Computed values

| formula | theory | remark | E_f(Hf_Co) vs. solid Hf and FM bulk Co [eV] |
|---|---|---|---|
| Hf in place of one Co atom 0.1 Å below the Co/Si-terminated CoSi(100) surface | RPBE on rescaled rev-vdW-DF2 geometries | the same calculation in rev-vdW-DF2 missed its lab check on pure metals; the clean slab may be magnetic | 0.70 |